{"formula": "Zr3Ni4As4", "sg": "#6", "xc": "r2SCAN meta-GGA", "elastic constant (C46) [GPa]": -1.0}
{"formula": "NiPt2Zn3", "sg": "#164", "xc": "r2SCAN meta-GGA", "states at the Fermi level per eV per atom of its element (Ni 3d)": 0.73, "states at the Fermi level per eV per atom of its element (Pt 5d)": 0.27, "states at the Fermi level per eV per atom of its element (Zn 3d)": 0.008}
{"formula": "Ti8Ga4CN3", "sg": "#164", "xc": "r2SCAN meta-GGA", "electrons per atom (filled shells, Ti 3d)": 2.7, "band centre from the Fermi level (filled shells, Ti 3d) [eV]": -2.54, "electrons per atom (filled shells, Ga 4s)": 1.2, "band centre from the Fermi level (filled shells, Ga 4s) [eV]": -6.24, "electrons per atom (filled shells, Ga 4p)": 2.3, "band centre from the Fermi level (filled shells, Ga 4p) [eV]": -2.88}
{"formula": "Sr2Zn7Al", "sg": "P-4m2", "xc": "r2SCAN meta-GGA", "bulk modulus [GPa]": 57}
{"formula": "Zr2Ni7", "sg": "#12", "xc": "r2SCAN meta-GGA", "field gradient Vzz (Zr) [×10²¹ V/m²]": 4.72, "field gradient's asymmetry (Zr)": 0.08, "quadrupole coupling size (Zr) [MHz]": 20.1, "highest NQR line (Zr) [MHz]": 6.02}
{"formula": "ZrNi2Pt", "sg": "#119", "xc": "r2SCAN meta-GGA", "absorption of a small sphere in water (400 to 700 nm) [μm²/μm³]": 9.5, "absorption of a small sphere in water (700 to 1350 nm) [μm²/μm³]": 4.5}
{"formula": "SrPt2SnSb", "sg": "#129", "xc": "r2SCAN meta-GGA", "states at the Fermi level per eV per atom of its element (Sr 4d)": 0.39, "states at the Fermi level per eV per atom of its element (Pt 5d)": 0.31, "states at the Fermi level per eV per atom of its element (Sn 5s)": 0.046, "states at the Fermi level per eV per atom of its element (Sn 5p)": 0.31, "states at the Fermi level per eV per atom of its element (Sb 5s)": 0.041, "states at the Fermi level per eV per atom of its element (Sb 5p)": 0.51}
{"formula": "C12H11N3O", "sg": "#4", "xc": "r2SCAN+rVV10", "energy above hull [meV/atom]": 280, "cohesive energy [eV/atom]": 5.02, "density [g/cm³]": 1.44}
{"formula": "Na3Ni(CO3)(PO4)", "sg": "#11", "xc": "r2SCAN+U", "shear modulus [GPa]": 25.7, "Young's modulus [GPa]": 69.2, "Poisson ratio": 0.35, "density [g/cm³]": 3.18, "hydrostatic bulk modulus [GPa]": 72.5, "universal anisotropy index": 4.9}
{"formula": "MgGaCrO4", "sg": "P4122", "xc": "r2SCAN+U", "mean Bader basin volume (Mg) [Å³]": 4.4, "mean Bader basin volume (Ga) [Å³]": 8.8, "mean Bader basin volume (Cr) [Å³]": 7.5, "mean Bader basin volume (O) [Å³]": 12.5}
{"formula": "La2ZnGa2", "sg": "#12", "xc": "r2SCAN meta-GGA", "electrons per atom (filled shells, La 5d)": 2.2, "band centre from the Fermi level (filled shells, La 5d) [eV]": -1.74, "electrons per atom (filled shells, La 4f)": 0.1, "band centre from the Fermi level (filled shells, La 4f) [eV]": -1.05, "electrons per atom (filled shells, Zn 3d)": 9.9, "band centre from the Fermi level (filled shells, Zn 3d) [eV]": -7.20}
{"formula": "CsRbSr2As2", "sg": "P4mm", "xc": "r2SCAN+rVV10", "electrons per atom (filled shells, Cs 5p)": 6.0, "band centre from the valence band top (filled shells, Cs 5p) [eV]": -9.43, "electrons per atom (filled shells, Rb 4p)": 6.0, "band centre from the valence band top (filled shells, Rb 4p) [eV]": -12.18, "electrons per atom (filled shells, As 4s)": 1.8, "band centre from the valence band top (filled shells, As 4s) [eV]": -8.70}
{"formula": "Na3Pu3SnS8", "sg": "R-3m", "xc": "r2SCAN meta-GGA", "states at Fermi level with spin-orbit coupling [per eV per atom]": 0.36}
{"formula": "Ag2PdCl4", "sg": "Cmce", "xc": "r2SCAN meta-GGA", "gap slope with pressure [meV/GPa]": -89.2, "computed gap slope with log volume [eV]": 2.77, "hydrostatic bulk modulus [GPa]": 31.1}
{"formula": "KAmO4", "sg": "C2/c", "xc": "r2SCAN shifted to the HSE06 gap", "refractive index at 589 nm (along b)": 2.53, "refractive index at 589 nm (nearly perpendicular to the bc plane)": 2.61, "refractive index at 589 nm (at 3° from c)": 3.16}
{"formula": "NbW2MoB4", "sg": "#38", "xc": "r2SCAN meta-GGA", "mean Bader basin volume (Nb) [Å³]": 11.6, "mean Bader basin volume (W) [Å³]": 13.5, "mean Bader basin volume (Mo) [Å³]": 12.6, "mean Bader basin volume (B) [Å³]": 8.3}